α-cristobalite SiO2(101) with 4.9 single silanols per nm², C atom (in a molecule with no bond to the surface; bonded to 3 H and C) of intact adsorbed MeCHO, coverage 0.61 per nm² | PBEsol ΔSCF on r2SCAN+rVV10 geometries (remark: its lab check passed, but had no case like this; at best metastable, as a reacted form is lower) | C 1s binding energy (referenced to the vacuum level of the adsorbate-free surface, calibrated to one measured line) 291.39 eV
bare, unpassivated (1̄11) surface of the monoclinic polymorph of HfO₂, C atom (bonded to 2 F and 2 C; one of 4 alike) of intact adsorbed octafluorocyclobutane, at a coverage of 0.76/nm² | HSE06 ΔSCF on r2SCAN+rVV10 geometries (remark: its lab check passed, but had no case like this) | C 1s binding energy (referenced to the vacuum level of the adsorbate-free surface, calibrated to one measured line) 297.04 eV
H_fcc/Ru(0001) at θ_H = 1, C atom (in C11H24HfN3, which has no bond to the surface; bonded to H, 2 C and Hf; one of 5 alike) of reacted HfCp(NMe2)3 (turned into C11H24HfN3 (with H from the slab, with no bond to the surface)), at a coverage of 0.99/nm² | RPBE ΔSCF on r2SCAN+rVV10 geometries (remark: its lab check passed, but had no case like this; other products may be lower; the hole is probably overscreened in this small cell; a charge-transfer final state, so the main line may lie higher) | C 1s binding energy (referenced to the Fermi level, calibrated to one measured line) 285.69 eV